Calculated properties

When NaNbTeS [R3m] is calculated with r²SCAN, the pressure derivative of the highest zone-centre vibrational frequency is 5.49 cm⁻¹ per GPa, the Gruneisen parameter of the highest-frequency Gamma-point phonon is 0.93, the pressure slope dν/dP of the highest-wavenumber Raman band is 5.49 cm⁻¹ per GPa, the minimum Grüneisen parameter of zone-center modes above 50 cm⁻¹ is 0.74, the bulk modulus from hydrostatic compression is 61 GPa and the highest Γ-point phonon frequency without LO–TO splitting is 359 1/cm.
When GaAl4N5 [P3m1] is calculated with r²SCAN, the pressure derivative of the highest zone-centre vibrational frequency is 4.34 cm⁻¹ per GPa, the Gruneisen parameter of the highest-frequency Gamma-point phonon is 1.05, the pressure slope dν/dP of the highest-wavenumber Raman band is 4.34 cm⁻¹ per GPa, the minimum Grüneisen parameter of zone-center modes above 50 cm⁻¹ is -0.14, the bulk modulus from hydrostatic compression is 208 GPa and the highest Γ-point phonon frequency without LO–TO splitting is 860 1/cm.
When CuTi2H3 [P4/nmm, tetragonal] is calculated with r²SCAN, the pressure derivative of the highest zone-centre vibrational frequency is 8.34 cm⁻¹ per GPa, the Gruneisen parameter of the highest-frequency Gamma-point phonon is 0.90, the pressure slope dν/dP of the highest-wavenumber Raman band is 8.34 cm⁻¹ per GPa, the minimum Grüneisen parameter of zone-center modes above 50 cm⁻¹ is 0.90, the bulk modulus from hydrostatic compression is 150 GPa and the highest Γ-point phonon frequency without LO–TO splitting is 1386 1/cm.
We ran r²SCAN on CaHF [F-43m, cubic] and found that its pressure derivative of the highest zone-centre vibrational frequency is 15.92 cm⁻¹ per GPa, its Gruneisen parameter of the highest-frequency Gamma-point phonon is 1.13, its ∂ω/∂P (highest-energy Raman-active phonon) is 15.92 cm⁻¹ per GPa, its minimum Grüneisen parameter of zone-center modes above 50 cm⁻¹ is 1.13, its bulk modulus from hydrostatic compression is 66 GPa and its highest Γ-point phonon frequency without LO–TO splitting is 922 1/cm.